Calculated properties

Within DFT (r2SCAN), cubic Ac1 Mg1 Ni4 (F-43m) is found to have a G of 37 GPa and a Young's modulus E of 101 GPa.
Within DFT-PBEsol, orthorhombic Al8 Ga1 Nb3 (Immm) is found to have a G of 109 GPa and a Young's modulus E of 258 GPa.
Within DFT (r2SCAN), rhombohedral ordered ZnSe0.5S0.5 (R3m) is found to have a G of 33 GPa and a Young's modulus E of 85 GPa.
Within DFT (r2SCAN), cubic Li1 Rh1 Zn2 (Fm-3m) is found to have a G of 40 GPa and a Young's modulus E of 107 GPa.